Calculated properties

## amorphous InGaZnO4 cooled from the melt at 270 K/ps, O atom (bonded to 2 Ga and 1 Zn; 3.55 Å from the defect) at interstitial H (charge -1; as H on metal; nearest metals Zn at 1.6 Å, In at 1.9 Å, Zn at 2.9 Å, In at 3.1 Å and Ga at 3.2 Å)
HSE06 on r2SCAN geometries results
remark: such values missed their lab check; a learned potential made the glass; usually not the lowest form at this charge; the sign means little, as η is near 1
¹⁷O quadrupolar coupling constant C_Q: -3.91 MHz